DFT results

optB88-vdW gives cubic cesium cadmium chloride (No. 221) a hole mass (harmonic mean over directions) of 0.622 m_e.
PET-OMat-S (machine-learned potential) predicts that CoFeN2 (P-4m2) (+1.6% biaxial strain in the (001) plane) has a volume of 9.6 Å³ per atom.
revPBE gives GeSi₂O₆ (No. 21) a theoretical smallest direct gap of 4.401 eV.
PET-OMat-S (machine-learned potential) predicts that ZrTiS4 (P2/c) (remark: without LO-TO splitting) has a top optical phonon of 397 cm⁻¹.
PET-OMAD-S+D3(BJ) (machine-learned potential) predicts that ordered In₁.₅Ga₀.₅S₃ (No. 146) has a bulk modulus of 86 GPa.
r2SCAN predicts that HfNbO4 (I-4m2) has a density of states within about 0.2 eV of the Fermi level of 0.708 states/eV per atom.
PET-OMat-S (machine-learned potential) gives Li12CrMoN8 (P-4m2) a lowest optical phonon at the zone centre (negative if imaginary) of 161.7 cm⁻¹.
PBE0 predicts that B20 CoSi (P213) has a theoretical band gap of 0.47 eV.